TaCoCuAl (space group #25)
functional: hybrid DFT (HSE06)
N(E) within ~0.2 eV of EF: 0.418 states/eV per atom
mean carrier speed at the Fermi energy: 4.602 10⁵ m/s

BaPd2Sn2 (space group C2/m), +0.8% uniaxial strain along [100]
functional: DFT (r2SCAN)
N(E) within ~0.2 eV of EF: 0.520 states/eV per atom
energy difference ΔE with respect to the unstrained lattice: 0.172 meV atom⁻¹
tension-positive uniaxial stress: 0.347 GPa